Crystal & System & Theory & Remark & Distance from the attacked Si to the molecule's O [Å] \\
\hline
a-Si:H with 10 at.% H (H12Si108 model) & reaction Si-H + H2O → Si-OH + H2 of one molecule with one Si-H bond, at one 1.5 Å bond picked for a low product, with the attacked Si bonded to 1 H and 3 Si, and the leaving H to 1 Si, in the product & r²SCAN+rVV10 & a learned potential made the glass & 1.67 \\
porous organosilicate glass (SiCOH) with two methyl groups to three Si (modelled as Si27C18O45H54) & reaction Si-CH3 + H2O → Si-OH + CH4 of one molecule with one Si-CH3 bond, at one 1.83 Å bond picked for a low transition state, with the attacked Si bonded to 3 O and 1 C, and the leaving C to 3 H and 1 Si at angles of 110°, 110° and 112° to the bond, in the product & r²SCAN+rVV10 & the glass is a bond-switching model & 1.62 \\
organosilicate glass (SiCOH) with CH3/Si = 1/3 (Si30C10O55H30 model) & reaction Si-CH3 + H2O → Si-OH + CH4 of one molecule with one Si-CH3 bond, at one 1.83 Å bond picked for a low transition state, with the attacked Si bonded to 3 O and 1 C, and the leaving C to 3 H and 1 Si at angles of 109°, 111° and 113° to the bond, in the product & r²SCAN+rVV10 & the glass is a bond-switching model & 1.61 \\
amorphous Si36N22C28H54 (SiCN:H, [H] = 39 at.%) & reaction Si-H + H2O → Si-OH + H2 of one molecule with one Si-H bond, at one 1.49 Å bond picked as typical, with the attacked Si bonded to 1 H, 1 N and 2 C, and the leaving H to 1 Si, in the product & r²SCAN+rVV10 & the glass is a bond-switching model & 1.66 \\
amorphous Si46N32C26H28 (SiCN:H, [H] = 21 at.%) & reaction Si-H + H2O → Si-OH + H2 of one molecule with one Si-H bond, at one 1.49 Å bond picked as typical, with the attacked Si bonded to 1 H, 1 N and 2 C, and the leaving H to 1 Si, in the product & r²SCAN+rVV10 & the glass is a bond-switching model; other bonds change too & 1.73 \\
non-crystalline SiO2 with 1 mol of OH per 6 mol of Si (simulation cell Si36O75H6) & reaction Si-OH + H2O → Si-OH + H2O of one molecule with one Si-OH bond, at one 1.62 Å bond picked for a low product, with the attacked Si bonded to 4 O, and the leaving O to 1 H and 1 Si at an angle of 116° to the bond, in the product & r²SCAN+rVV10 & the glass is a bond-switching model & 1.59 \\